Si dangling bond back-bonded to two Si and one O near the interface of the HfO₂/SiO₂/Si(001) stack, 0.5 Å into the Si from interface 4, the lower (001) face of Si against SiO2, total charge -1, reaction: Si-H + H in a bond of the channel → bare Si + H2 | r²SCAN (remark: one path at one site in one model; the bonds that change differ from those named; the products have a lower arrangement; the same calculation in HSE06 missed its lab check) | energy of the final state relative to the neutral dangling bond alone, H2 in the gas and an electron at the conduction edge of Si 0.09 eV